{"compound": "UTa2C3", "space_group": "P-3m1", "method": "r²SCAN", "density [g/cm³]": 14.40, "cohesive energy [eV/atom]": 8.00, "states at Fermi level [per eV per atom]": 0.619}
{"compound": "La4B7C9", "space_group": "Pmm2", "method": "GGA-PBE", "density [g/cm³]": 5.32, "energy above competing phases [meV/atom]": 38, "cohesive energy [eV/atom]": 6.93, "states at Fermi level [per eV per atom]": 0.21}
{"compound": "TlBOF2", "space_group": "Pnma", "method": "r²SCAN", "volume [Å³/atom]": 14.3}
{"compound": "Ag2HgGeTe4", "space_group": "I-42m", "method": "r²SCAN", "magnetic moment [μB/atom]": 0.00}
{"compound": "GeSiO4", "space_group": "I-4", "method": "HSE", "volume [Å³/atom]": 15.8}
{"compound": "U4FeSi3", "space_group": "I4/mcm", "method": "r²SCAN", "density [g/cm³]": 12.10, "cohesive energy [eV/atom]": 5.39, "states at Fermi level [per eV per atom]": 0.79}
{"compound": "Na2ThS3", "space_group": "P63/mmc", "method": "r²SCAN+rVV10", "density [g/cm³]": 4.33, "cohesive energy [eV/atom]": 4.49, "states at Fermi level [per eV per atom]": 0.753}
{"compound": "RbCr4O8", "space_group": "I4/m", "method": "GGA-PBE", "magnetic moment [μB/atom]": 0.69}
{"compound": "CaRe2B6", "space_group": "Immm", "method": "GGA-PBE", "formation energy [eV/atom]": -0.33}
{"compound": "Na2ZrGeSe4", "space_group": "P2/m", "method": "r²SCAN+rVV10", "density [g/cm³]": 4.71, "energy above competing phases [meV/atom]": 24, "cohesive energy [eV/atom]": 4.08}
{"compound": "Ra2MgReO6", "space_group": "Fm-3m", "method": "r²SCAN", "formation energy [eV/atom]": -2.61}
{"compound": "TaS8", "space_group": "P1", "method": "HSE", "calculated least direct gap [eV]": 1.34}